Calculated properties

Crystal	Symmetry	System	Method	Remark	Result
GaAlNAs	P3m1	-2.4% equibiaxial strain in (0001), other strain components zero	RPBE	-	DOS near EF (about ±0.2 eV) 0.142 states/eV per atom
WAlN2	P3m1	-	PW91	-	DOS near EF (about ±0.2 eV) 0.674 states/eV per atom; Fermi-surface average of vF 2.392 10⁵ m/s
PrAlO2S	P4/mmm	-	PBE	doubtful	DOS near EF (about ±0.2 eV) 1.281 states/eV per atom
Ir4ZnAlB4	C2/m	-	r²SCAN	-	DOS near EF (about ±0.2 eV) 0.197 states/eV per atom
NaZn3Al	P6/mmm	-	PBE	doubtful	DOS near EF (about ±0.2 eV) 0.347 states/eV per atom
ZnScZr2	Pmm2	at 6 gigapascals	PBEsol	-	DOS near EF (about ±0.2 eV) 0.990 states/eV per atom
AgAu4Sb	P-6m2	-	BLYP	-	DOS near EF (about ±0.2 eV) 0.340 states/eV per atom
PtCu2	Immm	-	LDA	-	DOS near EF (about ±0.2 eV) 0.400 states/eV per atom; Fermi-surface average of vF 6.611 10⁵ m/s
Ru2IrNi	P2/m	-	PBE	-	DOS near EF (about ±0.2 eV) 1.300 states/eV per atom; Fermi-surface average of vF 3.694 10⁵ m/s
ZrSnSe4	-	two-dimensional crystal, +4.8% in-plane uniaxial strain perpendicular to the shortest lattice vector	LDA	-	DOS near EF (about ±0.2 eV) 0.178 states/eV per atom; E(ε) − E(0) 14.10 meV atom⁻¹; 2D uniaxial stress σ (positive in tension) 2.355 N/m
ZrTi3Si3Ge	Pm	-	PBE	-	DOS near EF (about ±0.2 eV) 0.307 states/eV per atom
PdPtSbBi	P3m1	-	revTPSS	-	DOS near EF (about ±0.2 eV) 0.554 states/eV per atom; Fermi-surface average of vF 7.060 10⁵ m/s
L10 AgAu	P4/mmm	-	r²SCAN+D4	-	DOS near EF (about ±0.2 eV) 0.278 states/eV per atom; Fermi-surface average of vF 12.81 10⁵ m/s
Zn2Cu	Fd-3m	-	PBE	-	DOS near EF (about ±0.2 eV) 0.218 states/eV per atom
WTiO4	Cmmm	-	optB88-vdW	-	DOS near EF (about ±0.2 eV) 0.644 states/eV per atom
Ru7Ir3	P3m1	-	PBEsol	-	DOS near EF (about ±0.2 eV) 0.797 states/eV per atom
NiAs-type MoN	P63/mmc	+3% uniaxial strain along [1-100]	WC	-	DOS near EF (about ±0.2 eV) 0.494 states/eV per atom; Fermi-surface average of vF 6.540 10⁵ m/s
Sr2PtO2S2	Imm2	-0.5% uniaxial strain parallel to [001]	PBEsol	doubtful	DOS near EF (about ±0.2 eV) 0.169 states/eV per atom
Au2In3	C2/m	-	PBEsol+D3(BJ)	-	DOS near EF (about ±0.2 eV) 0.392 states/eV per atom
Ge2Al2S5	P-3m1	-	PBE	doubtful	DOS near EF (about ±0.2 eV) 0.035 states/eV per atom
TiVO4	Cmmm	+3% (001) biaxial strain	PBE	doubtful: the average over energy may be far from the value at the Fermi level itself, and can even change the other way	DOS near EF (about ±0.2 eV) 0.430 states/eV per atom
TaWC	P3m1	on the lattice of HfWC	r²SCAN	-	DOS near EF (about ±0.2 eV) 0.355 states/eV per atom; Fermi-surface average of vF 6.711 10⁵ m/s
HfMo3N4	C2/m	+2.4% uniaxial strain parallel to [100]	PBE	-	DOS near EF (about ±0.2 eV) 0.408 states/eV per atom; E(ε) − E(0) 10.58 meV atom⁻¹; uniaxial stress (tension positive) 13.23 GPa
copper iron selenide	P3m1	-	LDA	-	DOS near EF (about ±0.2 eV) 1.098 states/eV per atom; Fermi-surface average of vF 2.016 10⁵ m/s; spin polarization near EF -33.54 %; largest atomic spin magnetic moment 2.900 μB
SrNbSbS6	P312	-	optB86b-vdW	doubtful	DOS near EF (about ±0.2 eV) 0.089 states/eV per atom
FeCoPtNi	Pmmm	+1.6% (001) biaxial strain	PBE	-	DOS near EF (about ±0.2 eV) 0.743 states/eV per atom; Fermi-surface average of vF 3.278 10⁵ m/s; spin polarization near EF -54.44 %; largest atomic spin magnetic moment 2.925 μB; E(ε) − E(0) 6.066 meV atom⁻¹; average of the two in-plane principal stresses (tension taken as positive) 4.673 GPa
W2In2PC	Amm2	-	PBE+D3(BJ)	-	DOS near EF (about ±0.2 eV) 0.534 states/eV per atom
WReSe4	P-6m2	-	r²SCAN+rVV10	-	DOS near EF (about ±0.2 eV) 0.372 states/eV per atom; spin polarization near EF 63.54 %; largest atomic spin magnetic moment 0.820 μB
platinum dialuminide	I4/mmm	-3% equibiaxial strain in (001), other strain components zero	PW91	-	DOS near EF (about ±0.2 eV) 0.224 states/eV per atom; Fermi-surface average of vF 9.741 10⁵ m/s; E(ε) − E(0) 30.41 meV atom⁻¹; average of the two in-plane principal stresses (tension taken as positive) -11.35 GPa
CoPd2Ni	P4/mmm	-	LDA (VWN)	-	DOS near EF (about ±0.2 eV) 1.583 states/eV per atom; spin polarization near EF -79.91 %; largest atomic spin magnetic moment 1.948 μB
ordered HfS0.5SeTe0.5	P3m1	at 1.5 gigapascals	PBE+D3(BJ)	-	DOS near EF (about ±0.2 eV) 0.210 states/eV per atom
YZrCl2	-	two-dimensional crystal	r²SCAN	-	DOS near EF (about ±0.2 eV) 0.770 states/eV per atom